Calculated properties

Calculations on CeRbSSe (R3m, No. 160) with r2SCAN+rVV10 yield a m_n* parallel to the (001) plane of 11 m_e and an electron effective mass along [001] of 15 m_e.

With r2SCAN+rVV10, we obtain for C8H9F8N4NiP (C2/c, No. 15) a mean net atomic charge of Ni from Bader analysis of 1.33 e, a mean net atomic charge of C from Bader analysis of 0.58 e, a mean net atomic charge of P from Bader analysis of 3.99 e, a mean net atomic charge of N from Bader analysis of -1.31 e, a mean net atomic charge of H from Bader analysis of 0.20 e and a mean net atomic charge of F from Bader analysis of -0.82 e.

With r²SCAN, we obtain for Al2Hf3Ir2NiZn (Amm2, No. 38) a formation energy of -0.8 eV/atom.

Calculations on CIn2Ti2 (R-3m, No. 166) with r²SCAN yield a reflectivity (450 nm) of 54 %, a reflectivity (550 nm) of 55 %, a reflectivity (633 nm) of 56 % and a reflectivity (650 nm) of 57 %.

With r²SCAN, we obtain for Ni3Sr2Zn2 (C2/m, No. 12) a Drude plasma frequency of 3.23 eV, a √⟨v_F²⟩ of 3.77 ×10⁵ m/s, a figure of merit ρ_0λ of 20.1 ×10⁻¹⁶ Ω m², a lowest Drude plasma frequency of 2.41 eV, a ħω_p (max) of 4.10 eV and a resistivity × MFP along the best axis of 14.0 ×10⁻¹⁶ Ω m².

With r²SCAN, we obtain for BNb3P (Cmcm, No. 63) a L* of 77, an a* of 0.00, a colour coordinate b* of 3 and a metric chroma C*_ab of 3.

With r2SCAN+rVV10, we obtain for SbZn (P21/c, No. 14) an effective mass of holes at 5° to the a-axis of 0.088 m_e, a hole eff. mass (b direction) of 0.78 m_e and a hole mass 5° off the ab-plane normal of 0.85 m_e. Experiment gives SbZn (orthorhombic, Pbca) a hole mass of 0.53 m_e.

With r²SCAN, we obtain for Nd2Hf2O5S2 (I4/mmm) a mean atomic volume of 17 A^3/atom.

Calculations on Cl4Cs2Pd (P4/mmm, No. 123) with GW (G0W0@r2SCAN) yield a calculated minimum direct energy gap of 4.62 eV, a quasiparticle renormalization factor Z at the VBM of 0.77, a quasiparticle residue at the bottom of the conduction band of 0.79, a calculated SOC-corrected band gap of 4.51 eV and a calculated smallest direct gap including spin–orbit coupling (SOC) of 4.51 eV.

With r2SCAN+rVV10, we obtain for C24H14F12N4O8Rh2 (P-1, No. 2) a N 2p orbital occupancy per atom of 3.4, a normalized first moment of the occupied N 2p projected density of states about the VBM of -4.23 eV, a H 1s orbital occupancy per atom of 0.7, a normalized first moment of the occupied H 1s projected density of states about the VBM of -5.25 eV, a F 2p orbital occupancy per atom of 5.2 and a normalized first moment of the occupied F 2p projected density of states about the VBM of -6.78 eV.

Calculations on SnZn5Zr6 (Immm, No. 71) with r²SCAN yield an ε_2^inter(0.5 eV) of 64, an ε_2^inter(0.75 eV) of 47, an ε_2^inter(1 eV) of 35, an ε_2^inter(1.25 eV) of 24, an ε_2^inter(1.5 eV) of 20 and an ε_2^inter(2 eV) of 17.

Calculations on TaRu5 (Cmmm) with r²SCAN yield a Drude plasma frequency of 5.75 eV, a √⟨v_F²⟩ of 4.47 ×10⁵ m/s, a figure of merit ρ_0λ of 7.20 ×10⁻¹⁶ Ω m², a lowest Drude plasma frequency of 4.82 eV, a ħω_p (max) of 6.34 eV and a resistivity × MFP along the best axis of 6.07 ×10⁻¹⁶ Ω m².

With HSE, we obtain for InNaPb (P4/nmm, No. 129) a calculated band gap E_g of 0.0 eV.

With r²SCAN, we obtain for Sr5LaAg6 (Immm) an average Bader volume of Sr of 21.3 Å³, an average Bader volume of La of 25.6 Å³ and an average Bader volume of Ag of 36.3 Å³.

Calculations on Mn3O4F2 (P-1) with r2SCAN+U yield an elastic constant C44 of 87.9 GPa, an elastic constant C55 of 108 GPa, an elastic constant C66 of 123 GPa, an elastic constant C14 of 19.0 GPa, an elastic constant C15 of -19.9 GPa and an elastic constant C16 of 17.8 GPa.

With r²SCAN, we obtain for NiO6RuSb (P-31c, No. 163) an antiferromagnetic-to-paramagnetic transition temperature of 40 K, a magnetic ordering temperature in the mean-field approximation of 117 K and a θ_CW of -330 K.